DFT results

Formula	System	Functional	Remark	Result
5-layer stack of WSe2 in AbA CaC AbA BaB AbA stacking	stacking order: bottom → top, anions: uppercase	r2SCAN+rVV10	not checked against measurements	V_2 − V_1 (mean electrostatic potential at each layer's atoms, layers numbered from the bottom) 53.5 mV; interlayer electron transfer from layer 1 up to layer 2 -1.51 ×10¹² cm⁻²; V_3 − V_2 (mean electrostatic potential at each layer's atoms, layers numbered from the bottom) -47.0 mV; interlayer electron transfer from layer 2 up to layer 3 1.46 ×10¹² cm⁻²; V_4 − V_3 (mean electrostatic potential at each layer's atoms, layers numbered from the bottom) -1.0 mV; interlayer electron transfer from layer 3 up to layer 4 -0.02 ×10¹² cm⁻²
5-layer stack of BN in Ab Ca Bc Ca Ab stacking	stacking order: bottom → top, anions: uppercase	rev-vdW-DF2	not checked against measurements	V_2 − V_1 (mean electrostatic potential at each layer's atoms, layers numbered from the bottom) -108.2 mV; V_3 − V_2 (mean electrostatic potential at each layer's atoms, layers numbered from the bottom) -135.0 mV; V_4 − V_3 (mean electrostatic potential at each layer's atoms, layers numbered from the bottom) 135.0 mV; V_5 − V_4 (mean electrostatic potential at each layer's atoms, layers numbered from the bottom) 108.2 mV
5L WS2 (AbA BcB AbA BaB AbA)	stacking order: bottom → top, anions: uppercase	rev-vdW-DF2	not checked against measurements	V_2 − V_1 (mean electrostatic potential at each layer's atoms, layers numbered from the bottom) -51.5 mV; V_3 − V_2 (mean electrostatic potential at each layer's atoms, layers numbered from the bottom) 59.9 mV; V_4 − V_3 (mean electrostatic potential at each layer's atoms, layers numbered from the bottom) -0.3 mV; V_5 − V_4 (mean electrostatic potential at each layer's atoms, layers numbered from the bottom) -8.1 mV